1. magnesium copper zinc oxide (MgCuZn₂O₄) [Pmm2]: rVV10 magnetic moment 0.12 μB per atom
2. NbZrGe₂As₂ [P4mm]: HSE lowest ω_opt(Γ) (< 0 if imaginary) 84.08 cm⁻¹
3. InGeO₃ [P3̄1m]: r²SCAN cell volume per atom 14.6 Å³/atom
4. CoSb2-type iridium dinitride, -2.4% biaxial strain in the (010) plane: HSE (remark: without LO-TO splitting) highest optical phonon frequency at Γ 1043 cm⁻¹
5. Mg2ZnNi [P4/mmm]: r²SCAN electronic density of states near the Fermi level (within about 0.2 eV) 0.380 states/eV per atom, intraband plasma frequency ωp (isotropic average) 6.781 eV, ħω_p,ab 6.895 eV, c-axis Drude plasma frequency 6.546 eV, bulk resistivity × MFP, directional mean 9.284 10⁻¹⁶ Ω m², bulk resistivity × MFP, basal plane 9.326 10⁻¹⁶ Ω m²
6. LaMnGa [P4/nmm]: GGA-PBEsol (remark: not the ground state) incompressibility 62 GPa
7. Mg-Cu-In compound MgCu₄In [F4̄3m]: SG4 electronic density of states near the Fermi level (within about 0.2 eV) 0.447 states/eV per atom
8. gallium aluminum nitride (GaAl₂N₃) [P4/nmm]: GGA-PBEsol (remark: without LO-TO splitting) highest optical phonon frequency at Γ 794 cm⁻¹